crystal & space group & case & method & remark & result \\
\hline
a single Pt adatom on W(100) & - & - & DFT-PBEsol & the same calculation in r2SCAN+rVV10 missed its lab check on barriers & hopping diffusion barrier in the easiest direction 1.021 eV; hopping diffusion barrier in the second easiest direction 1.063 eV; barrier for exchange with a surface atom 1.234 eV \\
single Ir adatom at a type-A step edge (square microfacet) of Ag(111) & - & - & transition-state theory on PBEsol with r²SCAN+rVV10's prefactor & the same calculation in r2SCAN+rVV10 missed its lab check on barriers; the adatom is metastable, as it's lower once it enters or rearranges the surface & rate per path of descending the step by a hop (25 °C) 4.2e-08 s⁻¹; rate per path of descending the step by a hop (100 °C) 0.00039 s⁻¹; rate per path of descending the step by a hop (250 °C) 13 s⁻¹; rate per path of descending the step by a hop (400 °C) 4200 s⁻¹ \\
the reaction Ir(hfac)(CO)2* → Ir(CF3C(O)CC(CF3)O)(CO)2* + H* on Ir(111) precovered with 4.3 C2H5 per nm² & - & 1.61 nm² cell, hfac: hexafluoroacetylacetonate & optB88-vdW//rev-vdW-DF2 & the same calculation in rev-vdW-DF2 missed its lab check on clean surfaces' barriers; the barrier may be too high, as the path starts above the reactants' lowest state; any barrier to entering the layer is left out & energy of the transition state relative to the gas-phase reactant -0.09 eV \\
InAl3As4 & #215 & interstitial molybdenum, ordered alloy & r²SCAN with HSE06 band edges & a lower state may be missing; less sure for a partly filled d or f shell & transition level above valence band (+2/+1) 0.50 eV; transition level below conduction band (+2/+1) 1.65 eV; transition level above valence band (+1/0) 1.06 eV; transition level below conduction band (+1/0) 1.09 eV \\
(001) face of bare monoclinic ZrO2 & - & ordered monolayer of the carboxylic acid C7H6O2 (R-COOH → RCOO* + H*, R = phenyl, H* on a surface anion) & BEEF-vdW on rev-vdW-DF2 geometries & not checked against measurements; the surface may rebuild to a lower form; a small difference, which magnifies errors; at one density or more, includes a rearrangement of the surface & reaction energy per added molecule (on going from 2.48 to 3.73 per nm², negative if favourable) -1.3 eV \\
indium(III) arsenide (InAs) & #216 & sheared along [11-2] on the (111) plane with hydrostatic pressure held at 4 GPa, remaining stresses relaxed, stress and strain referenced to the hydrostatically compressed crystal & DFT-r2SCAN & - & strain enthalpy (at 21% shear strain) 60.3 meV/atom; strain enthalpy (at 24.5% shear strain) 77.7 meV/atom; strain enthalpy (at 28% shear strain) 96.0 meV/atom; strain enthalpy (at 31.5% shear strain) 114.7 meV/atom; strain enthalpy (at 35% shear strain) 133.4 meV/atom; strain enthalpy (at 38.5% shear strain) 151.3 meV/atom \\
Ru(0001) + 1/4 ML O (hcp hollows, 2×2) & - & gain peak (mostly the antisymmetric deformation of CH3 bonded to N; the 2nd highest in wavenumber of 3 such) in the infrared difference spectrum (after less before, reacting groups only, field normal to the surface, 20 cm-1 line width) of the step Hf(NMe2)4 → Hf(NMe2)3* + NMe2*, A_cell = 1.0 nm² & r²SCAN+rVV10 & such values missed their lab check in r2SCAN+rVV10; the product may have lower forms & harmonic wavenumber 1481 cm-1 \\
ZB gallium(III) arsenide & - & interstitial tantalum, net magnetization 3 μB (q = +2), 2 μB (q = +1) & DFT-r2SCAN & such values missed their lab check & relaxation energy (charge +2, from the geometry of charge +1) 0.17 eV; Huang Rhys factor (charge +2, from the geometry of charge +1) 12; effective phonon energy (charge +2, along the +2/+1 configuration coordinate) 14 meV; relaxation energy (charge +1, from the geometry of charge +2) 0.17 eV; Huang Rhys factor (charge +1, from the geometry of charge +2) 10; effective phonon energy (charge +1, along the +2/+1 configuration coordinate) 16 meV \\
SiH3CH3* → CH3* + SiH3* on the Co/Si-terminated CoSi(100) surface with 20.5 preadsorbed Co atoms/nm² & - & lateral cell area: 1.17 nm² & harmonic transition-state theory on optB88-vdW//rev-vdW-DF2 & the same calculation in rev-vdW-DF2 missed its lab check on clean surfaces' barriers; a pose with a barely broken bond is lower; an adsorbed state may be short-lived; it may split as it lands; the path may rise further; only an estimate, as no saddle converged; further bonds break past the saddle & log10 of the forward rate constant in s⁻¹ (200 °C) 9.2; log10 of the forward rate constant in s⁻¹ (300 °C) 9.7; log10 of the forward rate constant in s⁻¹ (400 °C) 10.1 \\
InAlP2, P-4m2 phase, with 1.56% of P replaced by Si (3.4 × 10^20 cm^-3) & - & non-SOC calculation, ordered alloy host at its undoped r2SCAN lattice constants, periodic neutral impurity array & TASK on r²SCAN geometries & not checked against measurements & shift of the valence band edge on doping (aligned at the host's cores) 0.044 eV; spectral weight kept by the valence band edge 78 %; share of the valence band edge on Si 4.9 %; spin splitting of the valence band edge (minority minus majority) -0.069 eV; shift of the conduction band edge on doping (aligned at the host's cores) 0.007 eV; spectral weight kept by the conduction band edge 100 % \\
HCl-induced splitting of Ga(OH)2(H2O)-AsH2 (GaAs model cluster) at its Ga–As bond under aqueous conditions & - & via initial addition of the incoming ligand to the metal, 1 M etchant as a preformed complex, 3 added explicit waters & B3LYP-D4/C-PCM & this method missed its lab check; the metal has fewer neighbors than in many solids, so may react far more easily than its film; the metal may hold too few waters; ωB97M-V's barriers on metals are below measured ones & Gibbs energy rise at 25 °C (between the two points that set ωB97M-V's barrier) 75.3 kJ/mol \\
monoclinic HfO2(001) on amorphous SiO2 & - & Hf atom (bonded to 6 O at 2.07 to 2.53 Å and 1 Hf at 3.24 Å; 1.7 Å from the defect's centre; 1.4 Å into the monoclinic HfO2 from the interface) at an O vacancy (charge 0; 0.7 Å into the monoclinic HfO2 from the interface) in a stack & PBEsol ΔSCF on HSE06 geometries & atoms' shifts narrowly missed their lab check; one small model of the interface; the frozen core made Hf's shifts 21% too large in test molecules & core-level Hf 4f binding-energy shift (relative to the mean line inside the monoclinic HfO2 without the defect) -0.47 eV; initial-state part of the Hf 4f shift (relative to the mean line inside the monoclinic HfO2 without the defect) -0.19 eV; final-state (screening) part of the Hf 4f shift (relative to the mean line inside the monoclinic HfO2 without the defect) -0.28 eV \\